* CdFeRh4Al2 (space group P4/mmm): DFT-PBEsol (remark: without LO-TO splitting) ω_max(Γ) 334 cm⁻¹
* Mo5Cu (space group C2/m): DFT-PBEsol V/N 14.9 Å3/atom